Simulation summary

monoclinic HfO2 (P21/c), Os on Hf's site, charge -1, spin 1/2, about C1 symmetry, nucleus: O with 3 Hf at 2.12 to 2.26 Å and 1 Os at 2.18 Å, 2.18 Å from the atom with the most spin by DD-PBE0 on HSE06 geometries -> isotropic ¹⁷O HFCC -9.22 MHz, anisotropic ¹⁷O hyperfine coupling constant b (A∥ = a + 2b) -3.61 MHz, quadrupolar coupling constant χ of oxygen-17 -2.43 MHz, net unpaired spin inside the atomic Voronoi polyhedron 0.020 electrons
alpha-Al2O3 (R-3c), F on O's site next to Ga on Al's site, charge 0, spin 1/2, about C1 symmetry, nucleus: O with 3 Al at 1.82 to 1.94 Å and 1 Ga at 1.93 Å, 1.93 Å from the atom with the most spin by r²SCAN on HSE06 geometries (remark: this charge is never the stable one; in a test radical the isotropic part was over 25% off the all-electron value) -> isotropic ¹⁷O HFCC -107 MHz, anisotropic ¹⁷O hyperfine coupling constant b (A∥ = a + 2b) -13.6 MHz
monoclinic zirconium(IV) oxide (P21/c), Te(O) center, charge +1, spin 1/2, on the O site with 3 Zr at a mean 2.09 Å, about C1 symmetry, nucleus: O with 3 Zr at 2.05 to 2.31 Å, 2.64 Å from the atom with the most spin by HSE06 (remark: this charge is never the stable one) -> isotropic ¹⁷O HFCC -21.1 MHz, anisotropic ¹⁷O hyperfine coupling constant b (A∥ = a + 2b) -14.8 MHz, quadrupolar coupling constant χ of oxygen-17 -0.62 MHz, electric field gradient asymmetry parameter 0.40, net unpaired spin inside the atomic Voronoi polyhedron 0.094 electrons, s-orbital spin population in the atom's PAW sphere 0.003 electrons
cubic yttrium sesquioxide (Ia-3), (O(i) + O(i)) complex, charge +1, spin 1/2, about C1 symmetry, nucleus: O with 1 O at 1.46 Å and 3 Y at 2.22 to 2.37 Å, part of the defect, 3.72 Å from the atom with the most spin by HSE06 -> isotropic ¹⁷O HFCC 0.17 MHz, anisotropic ¹⁷O hyperfine coupling constant b (A∥ = a + 2b) -0.26 MHz, quadrupolar coupling constant χ of oxygen-17 -18.9 MHz, electric field gradient asymmetry parameter 0.02, net unpaired spin inside the atomic Voronoi polyhedron 0.000 electrons
zirconium(IV) silicate (ZrSiO4) (I41/amd), (P(Si) + H(i)) complex, charge -1, spin 1/2, about C1 symmetry, nucleus: O with 1 Si at 1.61 Å and 2 Zr at 2.20 to 2.22 Å, 2.22 Å from the atom with the most spin by r²SCAN on HSE06 geometries (remark: this charge is never the stable one; in a test radical the isotropic part was over 25% off the all-electron value) -> isotropic ¹⁷O HFCC 2.00 MHz, anisotropic ¹⁷O hyperfine coupling constant b (A∥ = a + 2b) -0.86 MHz
hafnium zirconate (HfZrO4) (Pc), (La(Hf) + Mg(Hf)) complex, polar orthorhombic phase, Hf and Zr in alternate (001) planes, charge 0, spin 1/2, about C1 symmetry, nucleus: O with 2 Zr at 2.03 to 2.04 Å and 1 La at 2.36 Å, 2.61 Å from the atom with the most spin by r²SCAN on HSE06 geometries (remark: a lower, rearranged state exists; in a test radical the isotropic part was over 25% off the all-electron value) -> isotropic ¹⁷O HFCC -8.09 MHz, anisotropic ¹⁷O hyperfine coupling constant b (A∥ = a + 2b) -6.63 MHz
α-quartz SiO2 (P3221), Ge on Si's site next to interstitial K, charge 0, spin 1/2, about C1 symmetry, nucleus: O with 1 Si at 1.59 Å and 1 Ge at 1.84 Å, 1.84 Å from the atom with the most spin by r²SCAN on HSE06 geometries (remark: this charge is never the stable one; in a test radical the isotropic part was over 25% off the all-electron value) -> isotropic ¹⁷O HFCC -141 MHz, anisotropic ¹⁷O hyperfine coupling constant b (A∥ = a + 2b) -28.4 MHz
A-type lanthanum sesquioxide, (Y(La) + V(O)) complex, charge +1, spin 1/2, on the O site with 6 La at a mean 2.73 Å, about Cs symmetry, nucleus: O with 1 Y at 2.26 Å and 3 La at 2.37 to 2.50 Å, 3.65 Å from the atom with the most spin, mean of 2 alike by DD-PBE0 on HSE06 geometries -> isotropic ¹⁷O HFCC -5.65 MHz, anisotropic ¹⁷O hyperfine coupling constant b (A∥ = a + 2b) -1.64 MHz, quadrupolar coupling constant χ of oxygen-17 -0.81 MHz, net unpaired spin inside the atomic Voronoi polyhedron 0.045 electrons
hafnium(IV) silicate (HfSiO4) (I41/amd), (La(Hf) + P(Si)) complex, charge +1, spin 1/2, about C2v symmetry, nucleus: O with 1 Si at 1.62 Å, 1 Hf at 2.20 Å and 1 La at 2.29 Å, 2.64 Å from the atom with the most spin, mean of 2 alike by r²SCAN on HSE06 geometries (remark: not a gapped ground state in this method; in a test radical the isotropic part was over 25% off the all-electron value) -> isotropic ¹⁷O HFCC -17.3 MHz, anisotropic ¹⁷O hyperfine coupling constant b (A∥ = a + 2b) -18.5 MHz
antiferrodistortive strontium titanium trioxide, (F(O) + Mg(Ti)) complex, charge 0, spin 1/2, on the O site with 4 Sr and 2 Ti at a mean 2.49 Å, about C1 symmetry, nucleus: O with 1 Ti at 1.84 Å, 1 Mg at 2.01 Å and 4 Sr at 2.72 to 2.85 Å, 2.78 Å from the atom with the most spin by r²SCAN on HSE06 geometries (remark: this charge is never the stable one; some of the distortion may be the host's own; in a test radical the isotropic part was over 25% off the all-electron value) -> isotropic ¹⁷O HFCC -11.9 MHz, anisotropic ¹⁷O hyperfine coupling constant b (A∥ = a + 2b) -10.7 MHz
β-gallium sesquioxide, (Li(Ga) + V(O)) complex, charge -1, spin 1/2, on the O site with 3 Ga at a mean 1.91 Å and the Ga site with 6 O at a mean 2.00 Å, about C1 symmetry, nucleus: O with 4 Ga at 1.90 to 2.06 Å, 1.9 Å from the atom with the most spin by PBEsol on HSE06 geometries (remark: this charge is never the stable one) -> isotropic ¹⁷O HFCC -38.2 MHz, anisotropic ¹⁷O hyperfine coupling constant b (A∥ = a + 2b) -8.09 MHz, quadrupolar coupling constant χ of oxygen-17 -2.23 MHz, net unpaired spin inside the atomic Voronoi polyhedron 0.051 electrons
rutile titanium(IV) oxide, (Al(Ti) + H(i)) complex, charge +1, spin 1/2, about C1 symmetry, nucleus: O with 1 Al at 1.94 Å and 2 Ti at 2.14 to 2.16 Å, with the most spin by r²SCAN on HSE06 geometries (remark: in a test radical the isotropic part was over 25% off the all-electron value) -> isotropic ¹⁷O HFCC -96.9 MHz, anisotropic ¹⁷O hyperfine coupling constant b (A∥ = a + 2b) -117 MHz